Relaxed structures from a DFT study of acetylacetone (enol) adsorbed on hydroxylated monoclinic ZrO2(001), with 7.5 bridging OH per nm²

They can include metastable forms and reference structures, such as a clean host or a free molecule. Learned potentials proposed many of the starting structures, and made any amorphous part.

A slab (C5H24O74Zr32), relaxed in r2SCAN+rVV10 with the first 36 atoms held:
135
Lattice="10.2553 0 0 0 10.4642 0 0 0 33" pbc="T T F"
H 3.344 1.965 5.001
H 8.471 1.965 5.001
H 3.344 7.197 5
H 8.47 7.197 5.002
O 3.894 1.322 5.456
O 9.021 1.323 5.457
O 3.893 6.554 5.456
O 9.021 6.554 5.457
H 0.603 0.282 5.557
H 5.73 0.278 5.562
H 0.602 5.511 5.561
H 5.73 5.51 5.561
O 4.349 3.903 5.783
O 9.478 3.904 5.783
O 4.349 9.136 5.783
O 9.477 9.136 5.783
O 1.222 0.825 6.076
O 6.349 0.824 6.078
O 1.222 6.057 6.077
O 6.349 6.056 6.077
Zr 3.026 5.014 6.702
Zr 8.153 5.014 6.702
Zr 3.026 10.246 6.702
Zr 8.154 10.246 6.702
Zr 5.121 2.435 6.93
Zr 10.249 2.435 6.93
Zr 5.122 7.667 6.93
Zr 10.249 7.667 6.93
O 1.74 3.493 7.247
O 6.868 3.492 7.246
O 1.74 8.725 7.247
O 6.868 8.724 7.247
O 3.649 1.244 8.036
O 8.777 1.244 8.037
O 3.649 6.476 8.036
O 8.777 6.476 8.037
O 4.065 3.926 8.345
O 9.203 3.925 8.335
O 4.069 9.155 8.332
O 9.198 9.156 8.333
O 0.859 1.641 8.842
O 5.986 1.647 8.848
O 0.864 6.87 8.848
O 5.979 6.88 8.854
Zr 2.489 2.807 9.245
Zr 7.627 2.803 9.237
Zr 2.5 8.032 9.241
Zr 7.626 8.029 9.233
Zr 4.76 0.221 9.669
Zr 9.881 0.223 9.669
Zr 9.9 5.449 9.681
Zr 4.754 5.456 9.682
O 1.323 4.286 10.014
O 6.451 4.306 9.965
O 1.312 9.515 9.983
O 6.444 9.52 9.977
O 3.182 1.34 10.626
O 8.314 1.336 10.623
O 8.319 6.565 10.629
O 3.176 6.569 10.66
O 3.66 3.885 10.942
O 8.798 3.874 10.909
O 3.659 9.103 10.905
O 8.78 9.107 10.91
O 0.408 0.931 11.548
O 5.508 0.898 11.566
O 5.515 6.136 11.579
O 0.406 6.153 11.583
Zr 2.104 10.243 11.845
Zr 2.114 5.003 11.923
Zr 7.215 4.977 11.864
Zr 7.208 10.217 11.864
Zr 4.347 2.425 12.314
Zr 9.492 2.424 12.301
Zr 4.342 7.645 12.329
Zr 9.438 7.636 12.295
O 6.059 3.466 12.598
O 0.922 3.532 12.685
O 0.847 8.807 12.668
O 5.997 8.774 12.672
O 2.764 1.307 13.225
O 7.916 1.278 13.204
O 7.862 6.513 13.216
O 2.747 6.544 13.322
O 8.361 3.967 13.473
O 3.196 9.24 13.455
O 8.323 9.196 13.494
O 3.266 4.016 13.568
O 5.079 1.746 14.308
O 10.213 1.754 14.315
O 5.058 7.024 14.31
O 10.159 7.002 14.285
Zr 1.646 8.071 14.519
Zr 6.868 2.734 14.552
Zr 1.74 2.761 14.61
Zr 6.836 8.013 14.626
Zr 3.812 0.197 14.844
Zr 8.937 0.202 14.842
Zr 8.911 5.433 14.838
Zr 3.867 5.487 15
O 5.735 4.444 15.155
O 0.467 4.386 15.398
O 0.509 9.684 15.421
O 5.672 9.697 15.4
H 1.085 5.07 15.748
O 2.416 1.222 15.781
O 7.597 1.287 15.775
H 6.263 5.006 15.75
O 2.113 6.455 15.836
O 7.598 6.542 15.79
H 1.161 10.335 15.772
H 6.296 10.311 15.836
O 3.015 8.963 15.906
O 2.998 3.817 16.043
O 8.068 3.857 16.055
O 8.111 9.109 16.077
H 8.64 3.211 16.477
H 8.663 8.46 16.52
H 2.305 6.75 16.777
H 2.974 8.697 16.839
H 2.962 3.617 16.98
O 4.477 6.075 16.956
H 5.777 3.941 17.903
H 6.829 5.336 17.923
C 4.769 5.8 18.173
O 2.369 7.551 18.166
C 5.946 4.901 18.4
C 2.967 7.191 19.212
C 4.076 6.313 19.264
H 6.141 4.731 19.456
H 4.453 6.055 20.244
C 2.45 7.76 20.509
H 2.576 8.845 20.488
H 1.378 7.569 20.58
H 2.956 7.359 21.385

A slab (C5H24O74Zr32), relaxed in r2SCAN+rVV10 with the first 36 atoms held:
135
Lattice="10.2553 0 0 0 10.4642 0 0 0 33" pbc="T T F"
H 3.344 1.965 5.001
H 8.471 1.965 5.001
H 3.344 7.197 5
H 8.47 7.197 5.002
O 3.894 1.322 5.456
O 9.021 1.323 5.457
O 3.893 6.554 5.456
O 9.021 6.554 5.457
H 0.603 0.282 5.557
H 5.73 0.278 5.562
H 0.602 5.511 5.561
H 5.73 5.51 5.561
O 4.349 3.903 5.783
O 9.478 3.904 5.783
O 4.349 9.136 5.783
O 9.477 9.136 5.783
O 1.222 0.825 6.076
O 6.349 0.824 6.078
O 1.222 6.057 6.077
O 6.349 6.056 6.077
Zr 3.026 5.014 6.702
Zr 8.153 5.014 6.702
Zr 3.026 10.246 6.702
Zr 8.154 10.246 6.702
Zr 5.121 2.435 6.93
Zr 10.249 2.435 6.93
Zr 5.122 7.667 6.93
Zr 10.249 7.667 6.93
O 1.74 3.493 7.247
O 6.868 3.492 7.246
O 1.74 8.725 7.247
O 6.868 8.724 7.247
O 3.649 1.244 8.036
O 8.777 1.244 8.037
O 3.649 6.476 8.036
O 8.777 6.476 8.037
O 4.075 3.925 8.336
O 9.192 3.926 8.345
O 4.07 9.156 8.334
O 9.197 9.155 8.332
O 0.861 1.642 8.844
O 5.986 1.642 8.842
O 0.854 6.876 8.849
O 5.992 6.869 8.848
Zr 2.5 2.801 9.236
Zr 7.616 2.807 9.245
Zr 2.497 8.029 9.233
Zr 7.629 8.032 9.242
Zr 4.753 0.224 9.669
Zr 9.887 0.222 9.669
Zr 4.774 5.449 9.681
Zr 9.882 5.456 9.682
O 1.319 4.297 9.97
O 6.45 4.286 10.015
O 1.312 9.516 9.982
O 6.438 9.515 9.983
O 3.187 1.336 10.623
O 8.311 1.34 10.626
O 3.193 6.566 10.627
O 8.304 6.568 10.663
O 3.67 3.874 10.911
O 8.788 3.887 10.944
O 3.65 9.11 10.911
O 8.787 9.102 10.904
O 5.537 0.933 11.547
O 0.386 0.911 11.562
O 0.396 6.146 11.567
O 5.534 6.155 11.584
Zr 7.234 10.244 11.844
Zr 2.089 4.978 11.862
Zr 7.241 5.003 11.926
Zr 2.078 10.217 11.867
Zr 4.367 2.422 12.302
Zr 9.474 2.429 12.317
Zr 4.311 7.639 12.294
Zr 9.469 7.638 12.33
O 0.918 3.492 12.621
O 6.048 3.532 12.685
O 0.859 8.782 12.681
O 5.971 8.815 12.67
O 2.791 1.279 13.204
O 7.894 1.305 13.225
O 2.736 6.513 13.213
O 7.871 6.546 13.327
O 8.323 9.234 13.45
O 3.23 3.967 13.476
O 3.192 9.196 13.495
O 8.389 4.018 13.572
O 5.094 1.75 14.32
O 10.218 1.736 14.3
O 5.028 7.013 14.283
O 10.199 6.989 14.299
Zr 6.774 8.072 14.516
Zr 1.744 2.736 14.558
Zr 6.871 2.774 14.615
Zr 1.709 8.008 14.626
Zr 3.81 0.203 14.842
Zr 8.952 0.192 14.835
Zr 3.786 5.439 14.834
Zr 8.979 5.49 15.027
O 0.55 4.376 15.243
O 5.599 4.396 15.372
O 0.545 9.687 15.406
O 5.637 9.686 15.429
O 2.474 1.291 15.777
O 7.617 1.269 15.794
H 1.087 4.92 15.844
H 6.202 5.046 15.798
O 2.478 6.547 15.788
O 7.239 6.462 15.842
H 6.285 10.312 15.815
O 8.136 8.975 15.901
H 1.168 10.29 15.856
O 2.94 3.869 16.057
O 8.048 3.862 16.121
O 2.984 9.111 16.076
H 3.51 3.226 16.487
H 3.534 8.464 16.524
H 8.512 3.221 16.665
H 7.425 6.759 16.785
H 8.092 8.696 16.833
O 9.624 6.136 16.956
H 1.749 5.493 17.905
H 0.726 4.078 18.012
O 7.482 7.602 18.146
C 9.942 5.933 18.18
C 0.889 5.074 18.433
C 8.115 7.31 19.194
C 9.261 6.485 19.259
H 1.115 4.98 19.493
H 9.665 6.285 20.241
H 7.596 8.989 20.39
C 7.589 7.901 20.477
H 6.547 7.602 20.604
H 8.164 7.605 21.353

A slab (C5H24O74Zr32), relaxed in r2SCAN+rVV10 with the first 36 atoms held:
135
Lattice="10.2553 0 0 0 10.4642 0 0 0 33" pbc="T T F"
H 3.344 1.965 5.001
H 8.471 1.965 5.001
H 3.344 7.197 5
H 8.47 7.197 5.002
O 3.894 1.322 5.456
O 9.021 1.323 5.457
O 3.893 6.554 5.456
O 9.021 6.554 5.457
H 0.603 0.282 5.557
H 5.73 0.278 5.562
H 0.602 5.511 5.561
H 5.73 5.51 5.561
O 4.349 3.903 5.783
O 9.478 3.904 5.783
O 4.349 9.136 5.783
O 9.477 9.136 5.783
O 1.222 0.825 6.076
O 6.349 0.824 6.078
O 1.222 6.057 6.077
O 6.349 6.056 6.077
Zr 3.026 5.014 6.702
Zr 8.153 5.014 6.702
Zr 3.026 10.246 6.702
Zr 8.154 10.246 6.702
Zr 5.121 2.435 6.93
Zr 10.249 2.435 6.93
Zr 5.122 7.667 6.93
Zr 10.249 7.667 6.93
O 1.74 3.493 7.247
O 6.868 3.492 7.246
O 1.74 8.725 7.247
O 6.868 8.724 7.247
O 3.649 1.244 8.036
O 8.777 1.244 8.037
O 3.649 6.476 8.036
O 8.777 6.476 8.037
O 4.069 3.924 8.336
O 9.196 3.924 8.336
O 4.072 9.157 8.339
O 9.194 9.156 8.344
O 0.86 1.638 8.843
O 5.989 1.639 8.848
O 0.863 6.87 8.841
O 5.988 6.872 8.844
Zr 2.497 2.797 9.237
Zr 7.625 2.801 9.24
Zr 2.498 8.031 9.237
Zr 7.619 8.037 9.246
Zr 4.769 0.22 9.682
Zr 9.885 0.224 9.675
Zr 4.756 5.454 9.671
Zr 9.884 5.458 9.673
O 1.308 4.279 9.989
O 6.437 4.281 9.992
O 1.315 9.519 9.985
O 6.447 9.517 10.008
O 3.191 1.335 10.631
O 8.313 1.337 10.634
O 3.189 6.569 10.622
O 8.311 6.572 10.63
O 3.653 3.877 10.916
O 8.783 3.879 10.915
O 3.665 9.108 10.921
O 8.791 9.117 10.941
O 0.405 0.927 11.561
O 5.53 0.92 11.584
O 0.398 6.162 11.555
O 5.532 6.161 11.56
Zr 2.087 4.996 11.864
Zr 7.22 4.995 11.87
Zr 2.086 10.215 11.869
Zr 7.241 10.234 11.911
Zr 4.33 2.415 12.306
Zr 9.465 2.415 12.31
Zr 4.366 7.658 12.306
Zr 9.471 7.657 12.32
O 0.863 3.57 12.691
O 5.98 3.563 12.683
O 0.901 8.752 12.66
O 6.034 8.776 12.691
O 2.74 1.287 13.228
O 7.898 1.313 13.239
O 2.794 6.518 13.21
O 7.89 6.536 13.227
O 3.198 3.976 13.495
O 8.323 3.988 13.485
O 3.227 9.204 13.497
O 8.371 9.237 13.564
O 5.021 1.783 14.322
O 10.188 1.784 14.303
O 10.228 6.945 14.3
O 5.09 6.999 14.334
Zr 1.698 2.793 14.593
Zr 6.812 2.78 14.589
Zr 1.734 7.976 14.582
Zr 6.859 8.029 14.622
Zr 3.787 0.203 14.844
Zr 3.824 5.44 14.844
Zr 8.93 5.437 14.845
Zr 8.945 0.27 14.987
O 0.507 9.551 15.335
O 0.509 4.417 15.444
O 5.651 4.44 15.445
O 5.615 9.681 15.39
O 7.392 1.253 15.745
H 6.242 10.363 15.734
O 2.422 1.3 15.793
O 2.488 6.526 15.782
O 7.603 6.529 15.791
H 1.136 5.009 15.902
H 6.279 5.048 15.882
H 1.024 10.05 15.986
O 8.121 3.827 16.058
O 2.968 3.873 16.07
O 2.943 9.121 16.09
O 8.057 9.108 16.145
H 8.762 3.201 16.41
H 3.541 3.246 16.52
H 8.64 8.435 16.509
H 3.507 8.472 16.519
O 9.944 0.984 16.994
H 2.115 1.392 17.288
H 7.781 10.425 18.076
C 9.573 1.106 18.194
H 7.535 1.681 18.168
O 2.407 1.578 18.254
C 8.142 0.864 18.567
C 0.197 1.489 19.242
C 1.561 1.691 19.236
H 8.011 0.804 19.645
H 9.986 1.615 20.209
H 2.74 3.043 20.361
C 2.256 2.075 20.503
H 3.047 1.353 20.715
H 1.575 2.131 21.347

A slab (C5H24O74Zr32), relaxed in r2SCAN+rVV10 with the first 36 atoms held:
135
Lattice="10.2553 0 0 0 10.4642 0 0 0 33" pbc="T T F"
H 3.344 1.965 5.001
H 8.471 1.965 5.001
H 3.344 7.197 5
H 8.47 7.197 5.002
O 3.894 1.322 5.456
O 9.021 1.323 5.457
O 3.893 6.554 5.456
O 9.021 6.554 5.457
H 0.603 0.282 5.557
H 5.73 0.278 5.562
H 0.602 5.511 5.561
H 5.73 5.51 5.561
O 4.349 3.903 5.783
O 9.478 3.904 5.783
O 4.349 9.136 5.783
O 9.477 9.136 5.783
O 1.222 0.825 6.076
O 6.349 0.824 6.078
O 1.222 6.057 6.077
O 6.349 6.056 6.077
Zr 3.026 5.014 6.702
Zr 8.153 5.014 6.702
Zr 3.026 10.246 6.702
Zr 8.154 10.246 6.702
Zr 5.121 2.435 6.93
Zr 10.249 2.435 6.93
Zr 5.122 7.667 6.93
Zr 10.249 7.667 6.93
O 1.74 3.493 7.247
O 6.868 3.492 7.246
O 1.74 8.725 7.247
O 6.868 8.724 7.247
O 3.649 1.244 8.036
O 8.777 1.244 8.037
O 3.649 6.476 8.036
O 8.777 6.476 8.037
O 4.068 3.924 8.339
O 9.196 3.925 8.34
O 4.07 9.158 8.337
O 9.197 9.157 8.338
O 0.861 1.638 8.845
O 5.987 1.641 8.848
O 0.861 6.87 8.845
O 5.988 6.872 8.845
Zr 2.496 2.799 9.241
Zr 7.625 2.799 9.241
Zr 2.497 8.032 9.239
Zr 7.624 8.034 9.241
Zr 4.758 0.223 9.676
Zr 9.885 0.223 9.677
Zr 4.759 5.454 9.675
Zr 9.886 5.456 9.676
O 1.311 4.281 9.997
O 6.442 4.282 9.993
O 1.31 9.513 9.995
O 6.441 9.519 9.992
O 3.186 1.337 10.629
O 8.314 1.336 10.631
O 3.188 6.567 10.625
O 8.315 6.569 10.628
O 3.659 3.878 10.926
O 8.789 3.876 10.927
O 3.659 9.109 10.915
O 8.788 9.111 10.92
O 0.401 0.927 11.569
O 5.522 0.922 11.578
O 0.401 6.159 11.569
O 5.529 6.153 11.565
Zr 2.089 4.991 11.877
Zr 7.221 4.992 11.876
Zr 2.095 10.227 11.873
Zr 7.22 10.226 11.879
Zr 4.349 2.428 12.318
Zr 9.474 2.42 12.319
Zr 4.349 7.654 12.306
Zr 9.472 7.658 12.312
O 0.879 3.549 12.693
O 6.01 3.553 12.688
O 0.878 8.79 12.69
O 6.013 8.772 12.675
O 2.77 1.297 13.227
O 7.894 1.298 13.23
O 2.768 6.534 13.214
O 7.895 6.529 13.221
O 3.211 3.985 13.511
O 8.344 3.982 13.511
O 3.224 9.213 13.49
O 8.338 9.217 13.496
O 5.064 1.797 14.348
O 10.208 1.759 14.343
O 5.067 6.997 14.326
O 10.189 7.007 14.328
Zr 1.718 2.78 14.624
Zr 6.844 2.79 14.624
Zr 1.719 8.011 14.601
Zr 6.843 8.011 14.61
Zr 3.814 0.209 14.847
Zr 8.928 0.207 14.865
Zr 3.794 5.457 14.856
Zr 8.934 5.454 14.855
O 0.511 4.428 15.42
O 5.638 4.444 15.428
O 0.504 9.673 15.444
O 5.677 9.709 15.361
O 2.471 1.304 15.795
O 7.603 1.33 15.797
H 1.135 5.075 15.818
H 6.268 5.082 15.823
O 2.368 6.474 15.753
O 7.543 6.507 15.779
H 1.151 10.32 15.792
H 6.296 10.297 15.835
O 3.014 9.067 15.984
O 8.09 9.098 16.047
O 2.983 3.881 16.104
O 8.104 3.899 16.102
H 3.58 3.21 16.447
H 8.681 3.225 16.472
H 8.527 8.583 16.737
H 2.767 8.946 16.918
H 7.862 5.984 17.985
H 3.999 7.062 18.136
H 0.26 8.353 18.194
H 3.307 5.414 18.264
O 9.567 7.969 18.285
O 1.768 8.239 18.255
C 1.903 7.009 18.503
C 9.75 6.697 18.613
C 0.762 6.177 18.706
C 3.274 6.433 18.651
H 0.894 5.132 18.944
C 8.504 5.938 18.868
H 8.713 4.9 19.113
H 3.532 6.404 19.714
H 7.965 6.41 19.693

A slab (C5H24O74Zr32), relaxed in r2SCAN+rVV10 with the first 36 atoms held:
135
Lattice="10.2553 0 0 0 10.4642 0 0 0 33" pbc="T T F"
H 3.344 1.965 5.001
H 8.471 1.965 5.001
H 3.344 7.197 5
H 8.47 7.197 5.002
O 3.894 1.322 5.456
O 9.021 1.323 5.457
O 3.893 6.554 5.456
O 9.021 6.554 5.457
H 0.603 0.282 5.557
H 5.73 0.278 5.562
H 0.602 5.511 5.561
H 5.73 5.51 5.561
O 4.349 3.903 5.783
O 9.478 3.904 5.783
O 4.349 9.136 5.783
O 9.477 9.136 5.783
O 1.222 0.825 6.076
O 6.349 0.824 6.078
O 1.222 6.057 6.077
O 6.349 6.056 6.077
Zr 3.026 5.014 6.702
Zr 8.153 5.014 6.702
Zr 3.026 10.246 6.702
Zr 8.154 10.246 6.702
Zr 5.121 2.435 6.93
Zr 10.249 2.435 6.93
Zr 5.122 7.667 6.93
Zr 10.249 7.667 6.93
O 1.74 3.493 7.247
O 6.868 3.492 7.246
O 1.74 8.725 7.247
O 6.868 8.724 7.247
O 3.649 1.244 8.036
O 8.777 1.244 8.037
O 3.649 6.476 8.036
O 8.777 6.476 8.037
O 4.065 3.926 8.346
O 9.203 3.925 8.336
O 4.07 9.155 8.332
O 9.197 9.156 8.334
O 0.859 1.641 8.842
O 5.989 1.643 8.845
O 0.865 6.87 8.848
O 5.982 6.876 8.849
Zr 2.489 2.808 9.245
Zr 7.627 2.801 9.236
Zr 2.501 8.033 9.242
Zr 7.625 8.029 9.233
Zr 4.76 0.222 9.669
Zr 9.88 0.224 9.669
Zr 9.902 5.449 9.681
Zr 4.754 5.456 9.682
O 1.323 4.286 10.015
O 6.447 4.298 9.97
O 1.311 9.515 9.983
O 6.44 9.516 9.982
O 3.183 1.341 10.626
O 8.314 1.336 10.623
O 8.321 6.566 10.627
O 3.176 6.569 10.663
O 3.66 3.887 10.944
O 8.798 3.874 10.911
O 3.66 9.103 10.903
O 8.777 9.11 10.911
O 0.41 0.934 11.546
O 5.513 0.911 11.562
O 5.524 6.146 11.567
O 0.407 6.156 11.584
Zr 2.106 10.244 11.844
Zr 2.114 5.004 11.927
Zr 7.216 4.979 11.862
Zr 7.206 10.218 11.867
Zr 4.347 2.429 12.317
Zr 9.495 2.423 12.302
Zr 4.341 7.639 12.33
Zr 9.439 7.64 12.294
O 6.046 3.493 12.622
O 0.921 3.533 12.685
O 0.843 8.816 12.67
O 5.987 8.783 12.68
O 2.766 1.306 13.224
O 7.919 1.28 13.205
O 7.864 6.514 13.213
O 2.744 6.546 13.328
O 3.196 9.235 13.449
O 8.358 3.968 13.476
O 8.32 9.197 13.495
O 3.262 4.02 13.573
O 5.091 1.737 14.3
O 10.222 1.75 14.32
O 5.072 6.989 14.299
O 10.156 7.014 14.283
Zr 1.647 8.073 14.515
Zr 6.872 2.737 14.558
Zr 1.743 2.775 14.616
Zr 6.837 8.009 14.626
Zr 3.824 0.193 14.834
Zr 8.937 0.204 14.842
Zr 8.914 5.44 14.834
Zr 3.851 5.492 15.028
O 5.677 4.376 15.245
O 0.472 4.397 15.372
O 0.509 9.687 15.429
O 5.673 9.688 15.405
O 2.49 1.27 15.794
O 7.602 1.292 15.777
H 6.213 4.918 15.847
H 1.074 5.047 15.8
O 2.111 6.464 15.844
O 7.606 6.548 15.787
H 1.157 10.313 15.814
O 3.008 8.977 15.9
H 6.296 10.291 15.856
O 2.92 3.863 16.122
O 8.067 3.87 16.057
O 8.111 9.112 16.076
H 8.637 3.228 16.488
H 8.662 8.465 16.524
H 3.385 3.222 16.665
H 2.301 6.762 16.785
H 2.96 8.7 16.832
O 4.497 6.14 16.956
H 6.891 5.517 17.894
H 5.869 4.103 18.027
O 2.364 7.618 18.144
C 4.83 5.959 18.18
C 6.035 5.104 18.435
C 3.015 7.355 19.189
C 4.164 6.535 19.256
H 6.268 5.023 19.494
H 4.582 6.356 20.237
H 2.506 9.063 20.348
C 2.509 7.977 20.465
H 1.471 7.675 20.62
H 3.101 7.71 21.338
